Calculations on Rb2ScOF3 in Immm, orthorhombic with r²SCAN yield a cell volume per atom of 17 Å³ per atom.

Calculations on Pb2HgBr6 in P-1, triclinic with rev-vdW-DF2 yield a formation energy per atom of -0.7 eV/atom.